DFT results

formula & symmetry & experiment & method & result \\
\hline
PbBi6Te10 & R-3m & - & r2SCAN+rVV10 & ρ 7.63 g/cc; decomposition energy ΔEd (compound minus competing phases) -1 meV/atom; cohesion energy 2.82 eV per atom \\
V2CrCo3Ga2 & Pn-3m & - & r2SCAN & ρ 8.19 g/cc; decomposition energy ΔEd (compound minus competing phases) 25 meV/atom; cohesion energy 4.34 eV per atom; total DOS at the Fermi energy 0.31 per eV per atom \\
Fe5Co & Cmmm & - & r2SCAN & ρ 8.10 g/cc; decomposition energy ΔEd (compound minus competing phases) 5 meV/atom; cohesion energy 4.76 eV per atom; total DOS at the Fermi energy 0.54 per eV per atom \\
magnesium tetraboride & Pnma & density 2.495 g/cm³ (pycnometry) & r2SCAN & ρ 2.53 g/cc; decomposition energy ΔEd (compound minus competing phases) -7 meV/atom; cohesion energy 5.47 eV per atom \\
Ba2SrY2Cu2PtO10 & C2/m & - & r2SCAN+U & ρ 6.73 g/cc; decomposition energy ΔEd (compound minus competing phases) -7 meV/atom \\
Na2GaH5 & C2/c & - & r2SCAN+rVV10 & ρ 2.04 g/cc; decomposition energy ΔEd (compound minus competing phases) 108 meV/atom; cohesion energy 2.22 eV per atom \\
CaAu2Cd5 & Immm & - & PBEsol & ρ 9.63 g/cc; decomposition energy ΔEd (compound minus competing phases) 10 meV/atom; total DOS at the Fermi energy 0.35 per eV per atom \\
Sr4Zr3O10 & I4/mmm & - & r2SCAN & ρ 5.19 g/cc; decomposition energy ΔEd (compound minus competing phases) 40 meV/atom; cohesion energy 6.58 eV per atom \\
BaSr2Y2Cu2PtO10 & Cm & - & r2SCAN+U & ρ 6.51 g/cc; decomposition energy ΔEd (compound minus competing phases) 14 meV/atom \\
FeSbO2F2 & C2/c & - & r2SCAN+U & ρ 5.17 g/cc; decomposition energy ΔEd (compound minus competing phases) -3 meV/atom \\
Ge3TeSe2 & P3m1 & - & rev-vdW-DF2 & ρ 5.69 g/cc; decomposition energy ΔEd (compound minus competing phases) 8 meV/atom \\
LiCdSb & P63/mmc & - & r2SCAN & ρ 5.39 g/cc; cohesion energy 2.03 eV per atom; total DOS at the Fermi energy 0.041 per eV per atom \\